formula  space group  theory  remark  formation energy [eV per atom]
orthorhombic Mo2 Nb1 Se8 Ti1  Pmm2  rev-vdW-DF2  -  -0.78
rhombohedral Cd1 Pb4 S1 Te4  R3̄m  PET-OMAD-S (machine-learned potential)  -  -0.38
Zr3Fe2Ir  P4/mmm  PET-OMat-S (machine-learned potential)  -  -0.43
monoclinic Pt10 Ti1 Zr1  C2/m  PET-OMat-S (machine-learned potential)  -  -0.68
orthorhombic Ir1 P1 Te1  Pca2₁  DFT-r2SCAN  -  -0.58
monoclinic Au1 Ga2 Mg1 Sr1 Zn1  C2/m  MACE-MPA-0 (machine-learned potential)  -  -0.46
tetragonal Au1 Cl6 Cu1 Rb2  I4/mmm  DFT-PBEsol  -  -1.13
MgZn2Se2Te  Imm2  r2SCAN+SOC  doubtful: it includes the strain energy of another functional's geometry  -0.90
Zr4CSb2As  P-3m1  PET-OMAD-S (machine-learned potential)  -  -0.92
monoclinic Ge8 S2 Se1 Sn2 Te7  Pm  PET-OMat-S (machine-learned potential)  -  -0.17
orthorhombic La1 Mg2 Pd1  Cmcm  DFT-HSE06  -  -0.63
trigonal As5 Cu3 La3 Mg3 P1  P31m  DFT-HSE06  -  -1.05